First-principles data

Within r2SCAN, W diffusion along the Σ9 (114)[1-10] STGB in bcc Mo (remark: this method missed its lab check) is found to have an activation energy including any defect formation (along [1-10]) of 2.61 eV, an activation energy including any defect formation (along [22-1]) of 2.72 eV, an activation energy in the easiest direction minus the bulk's of -2.10 eV and an activation energy in the easiest direction minus the bulk's, plus the segregation energy of -2.10 eV.